Simulation summary

- L12 PtNi3, palladium atom occupying a nickel lattice site, 1/24 substitution: HSE06 hybrid DFT (remark: doubtful: the cell isn't fully relaxed) substitutional energy -2.17 eV
- tetragonal NbW6Mo intermetallic (P4/mmm), tantalum atom occupying a niobium lattice site, 1/4 substitution: MACE-MPA-0 (machine-learned potential) substitutional energy -0.12 eV
- rhombohedral iron telluride (Fe3Te8) (R-3), manganese atom occupying an iron lattice site, 1/9 substitution: MACE-MPA-0 (machine-learned potential) substitutional energy 0.06 eV
- IrNiCu2Al4 (Cmm2), Pt substituting for Ir, 1 in 4: DFT (PBEsol) substitutional energy 0.06 eV
- HfZr4TiN6 (P4mm), C substituting for N (site 6 of 6), 1 in 24: N12 (remark: doubtful: it includes the strain energy of another functional's geometry) substitutional energy 1.40 eV
- Y2Pt3PdGa4 (C222), Al substituting for Ga (site 2 of 3), 1 in 12: DFT-LDA (remark: doubtful: it includes the strain energy of another functional's geometry) substitutional energy -0.45 eV
- monoclinic In3Ga2P2As3 (Cm), selenium atom occupying a phosphorus lattice site (next to 2 Ga and 2 In), 1/6 substitution: r2SCAN meta-GGA substitutional energy 0.35 eV
- ZnC2O4 (P21/c), Hg substituting for Zn, 1 in 6: rVV10 substitutional energy 2.77 eV
- Cd2Zn3O5 (R-3m), Hg substituting for Cd, 1 in 8: r2SCAN meta-GGA substitutional energy 2.18 eV
- tetragonal Pd4Ag5 intermetallic (I4/mmm), cadmium atom occupying a silver lattice site (next to 6 Ag and 6 Pd), 1/15 substitution: SevenNet-l3i5 (machine-learned potential) substitutional energy -0.59 eV
- trigonal Cd2HgSe2Te (P3m1), sulfur atom occupying a tellurium lattice site, 1/4 substitution: DFT-LDA (remark: doubtful: it includes the strain energy of another functional's geometry) substitutional energy -0.41 eV
- enargite Cu3AsS4, boron atom occupying an arsenic lattice site, 1/4 substitution: DFT (PBEsol) substitutional energy -0.82 eV